DFT results

| Crystal | Symmetry | Theory | Density [g/cm³] | avg. NN distance r<sub>NN</sub> [Å] | Unit-cell parameter a [Å] | Cell length b [Å] | c-axis length [Å] | avg. NN distance at the Ni site (12 neighbors) [Å] |
|---|---|---|---|---|---|---|---|---|
| Al<sub>2</sub>Ni | Cmcm | DFT-PBEsol | 4.753 | 2.515 | 3.478 | 11.62 | 3.896 | 2.658 |